crystal; symmetry; functional; remark; result
Ta(110)/rutile-structured TiO2(101); -; r2SCAN+rVV10; this method failed a lab check: a work of adhesion's change between two substrates; "work of interfacial separation per unit area 2.94 J m-2; work of adhesion Wad (at most 2γ_metal) 2.94 J m-2; wetting angle θ 88.5 deg"
Fm-3m Au(110) on Pnma Sr2Si(010), fit 2; -; r2SCAN+rVV10 with HSE06 band edges; this method failed a lab check: a barrier's change between two metals on one substrate; "n-type Schottky barrier height 0.429 eV; p-type Schottky barrier height 0.363 eV"
CdS(10-10) contacted by Ca; -; r2SCAN with HSE06 band edges; "this method failed a lab check: a barrier's change between two contacts on one III–V crystal; this method failed a lab check: a barrier's change between two nitrides or other such compounds on Si or Ge"; "n-type Schottky barrier height -0.256 eV; p-type Schottky barrier height 2.42 eV"
CsS(010)/ZrSe2(0001); -; r2SCAN+rVV10; -; "interface separation energy 0.334 J m-2; shortest interatomic distance across the interface 3.18 angstrom; interface dipole potential -1.55 eV"
HfMg/a-SiO2; -; r²SCAN; a learned potential made the glass; "EWF 3.35 eV; vacuum WF of the gate electrode with the dielectric removed 3.33 eV; unrelaxed work of adhesion 1.59 J m-2"
Y3NbO7; C2221, #20; HSE06; -; computed energy band gap 4.41 eV
Fm-3m Rb2O(111) on F-43m InP(110); -; r2SCAN+rVV10 with HSE06 band edges; -; "valence band discontinuity ΔEv (positive if higher in Rb2O) 0.996 eV; conduction band discontinuity ΔEc (positive if higher in Rb2O) 2.36 eV"
B4C(010) contacted by Nb(110); -; r2SCAN+rVV10 with HSE06 band edges; this method failed a lab check: a barrier's change between two metals on one substrate; "n-type Schottky barrier height 2.21 eV; p-type Schottky barrier height 1.57 eV"
Nb(110)/TiSi2(021) [Cmcm]; -; r2SCAN+rVV10; -; "interface separation energy 3.90 J m-2; shortest interatomic distance across the interface 2.46 angstrom; contact potential difference Φ(Nb) − Φ(TiSi2) -0.124 eV"
Sc2O2S(0001) contacted by Ni2Ge(001); -; r2SCAN+rVV10 with HSE06 band edges; this method failed a lab check: a barrier's change between two metals on one substrate; "n-type Schottky barrier height 1.17 eV; p-type Schottky barrier height 2.07 eV"
W2B(101)/hexagonal Si3N4(10-10); -; r2SCAN+rVV10; -; "shortest interatomic distance across the interface 2.01 angstrom; interface dipole potential -1.05 eV"
ScB2(0001)/ScAlN2(010) [wurtzite (10-10)]; -; r2SCAN+rVV10; this method failed a lab check: work of separation; interface separation energy 3.07 J m-2
ThNi2(10-11)/MgS(100); -; r2SCAN+rVV10; -; "shortest interatomic distance across the interface 2.38 angstrom; interface dipole potential 0.196 eV"
MgBr2/WTe2 heterobilayer; -; r2SCAN+rVV10 with HSE06 band edges; this method failed a lab check: barrier for holes; valence band discontinuity ΔEv (positive if higher in WTe2) 3.40 eV
Pnma PtSi(101) on C2/m TaAs2(20-1); -; r2SCAN+rVV10; -; "interface separation energy 2.23 J m-2; shortest interatomic distance across the interface 2.40 angstrom; contact potential difference Φ(PtSi) − Φ(TaAs2) -0.0576 eV"
Imma Zn2SnO4(001) [spinel (100)] on C2/c Ba2ZnO3(010); -; r2SCAN+rVV10 with HSE06 band edges; -; "valence band discontinuity ΔEv (positive if higher in Zn2SnO4) -0.668 eV; conduction band discontinuity ΔEc (positive if higher in Zn2SnO4) -2.32 eV"
Fm-3m HfO2(110) on Pbcn MgNb2O6(010); -; r2SCAN+rVV10 with HSE06 band edges; -; "valence band discontinuity ΔEv (positive if higher in HfO2) 0.972 eV; conduction band discontinuity ΔEc (positive if higher in HfO2) 1.22 eV"
NiO(100)/Ag3PO4(110); -; r2SCAN+rVV10 with HSE06 band edges; -; "valence band discontinuity ΔEv (positive if higher in NiO) 0.0218 eV; conduction band discontinuity ΔEc (positive if higher in NiO) 2.88 eV"
Lu(10-10)/ZnSnAs2(101); -; r2SCAN+rVV10; this method failed a lab check: work of separation; interface separation energy 2.99 J m-2
Ba0.5Pb0.5Hf0.5Ti0.5O3/BaHf0.5Sn0.5O3 on SrZr0.5Hf0.5O3(001); -; a dielectric-dependent hybrid+SOC; -; "valence band discontinuity ΔEv (positive if higher in Ba0.5Pb0.5Hf0.5Ti0.5O3) 0.928 eV; computed bandgap of Ba0.5Pb0.5Hf0.5Ti0.5O3 3.60 eV; computed bandgap of BaHf0.5Sn0.5O3 6.69 eV"
Pm-3m Sr3SnO(110) on R3m BaTiO3(11-20); -; r2SCAN+rVV10; -; "shortest interatomic distance across the interface 2.49 angstrom; interface dipole potential -1.53 eV"
SrSn2As2(0001)/NbGa3(101); -; r2SCAN+rVV10; -; "interface separation energy 1.40 J m-2; shortest interatomic distance across the interface 2.64 angstrom; contact potential difference Φ(SrSn2As2) − Φ(NbGa3) -0.729 eV"
La2O2Te; I4/mmm; r²SCAN; -; "energy liberated by reaction with solid Al 0.04 eV per Al atom; first-stage gravimetric Al uptake capacity 32.9 %"
CuNbTe2; P63mc, #186; r²SCAN; -; "mass density 7.35 g cm⁻³; E_compound − E_competing phases 99 meV atom⁻¹; atomisation energy per atom 4.04 eV/atom; density of states at the Fermi level 0.04 per eV per atom"